DFT results

| compound | symmetry | functional | result |
|---|---|---|---|
| Ba5Rh2Zn5 | C2/m | r2SCAN | shear modulus 11.9 GPa; tensile modulus 30.7 GPa; Poisson's ratio σ 0.29; density 5.46 g/cm^3; hydrostatic bulk modulus 24.3 GPa; universal anisotropy index A^U 0.39 |
| monoclinic La3O3(AsO4) | C2/m | r2SCAN shifted to the HSE06 gap | long-wavelength index of refraction 1.86; electronic dielectric constant 3.46; real part of the complex refractive index at 589 nm 1.89; zero-frequency electronic birefringence Δn(0) 0.032; refractive-index anisotropy at 589 nm 0.034; Abbe value 44 |
| triclinic Bi2Cu5B4O14 | P-1 | r2SCAN | bulk modulus B_0 64 GPa |
| orthorhombic La2Mg4FePt | Amm2 | r2SCAN + SOC | magnetic anisotropy constant K 0.40 MJ/m³; magnetic anisotropy ΔE 0.47 meV per magnetic atom; spin-only saturation magnetization μ₀M_s 0.13 T |
| trigonal CsNaPuCl6 | P-31c | r2SCAN+rVV10 | calculated E_gap 1.24 eV |
| hexagonal Zr6CrBi2 | P-62m | r2SCAN | fractional change in magnetic moment per fractional change in volume 1.85; hydrostatic bulk modulus 96.2 GPa |
| C12H11F3N6 | P-1 | r2SCAN+rVV10 | average partial charge on carbon by Bader partitioning 0.71 e; average partial charge on hydrogen by Bader partitioning 0.10 e; average partial charge on nitrogen by Bader partitioning -1.27 e; average partial charge on fluorine by Bader partitioning -0.68 e |
| MgZn2Cl6 | Ibam | r2SCAN+rVV10 | effective hole mass parallel to a 3.3 m0; c-axis hole effective mass 4.6 m0; hole mass along the b-axis 7.6 m0 |